With hybrid DFT (HSE06), we obtain for SnVO2 [C2/m] a calculated VBM–CBM gap of 0.00 eV.
Calculations on the praseodymium niobium oxide PrNb3O9 [P2_1/c, no. 14] with r2SCAN shifted to the HSE06 gap yield a n (λ = 589 nm, E at 10° to c) of 2.23, a refractive index at 589 nm in a direction 12° from the a axis of 2.29 and a refractive index along the b axis at 589 nm of 2.31.
With DFT (r2SCAN), we obtain for the Sr-Ca-Ag compound SrCa12Ag6 [Im-3, no. 204] (remark: metallic, and in good metals electrons carry most of the heat) a B/G ratio of 2.97, a longitudinal acoustic velocity of 3.25 km/s, a shear sound velocity of 1.57 km/s, an average sound velocity of 1.76 km/s, a Debye temperature T_D of 162 K and a minimum lattice thermal conductivity of 0.34 W m⁻¹ K⁻¹.
Calculations on the zinc iron iridium oxide ZnFeIrO6 [P-31c, no. 163] with r2SCAN+U shifted to the HSE06 gap yield a refractive index perpendicular to the c axis at 589 nm of 4.70 and a n_c(589 nm) of 3.54.